Calculated properties

Q: What does LAK on r2SCAN geometries give for a Zn atom (bonded to 4 O at 1.93 to 2.07 Å) (the lower in coupling of 2 such) in amorphous InGaZnO4 of low density (5.53 g/cm³) (defect-free, quenched sample 7) (remark: such values missed their lab check; a learned potential made the glass)?
A: The QCC C_Q for Zn-67 is 19.5 MHz.

Q: What does DFT (r2SCAN) give for a Zn atom (neighbours O at 1.88, 1.95, 1.99 and 2.00 Å; nearest metal Zn at 2.70 Å; 3.9 Å from the defect) at interstitial H (charge +1; as a hydroxyl; nearest metals Zn at 2.5 Å, In at 2.6 Å, Ga at 2.7 Å, In at 2.8 Å and Zn at 2.9 Å) in amorphous In-Ga-Zn oxide (In:Ga:Zn = 1:1:4) (remark: such values missed their lab check; a learned potential made the glass)?
A: The QCC C_Q for Zn-67 is -14.4 MHz and the electric-field-gradient (EFG) asymmetry η is 0.37.